crystal, space group, case, method, me* [m₀]
K₂ScInO₄, "P3̄m1, No. 164", superlattice with a 1 + 1 repeat, DFT (r2SCAN), 0.49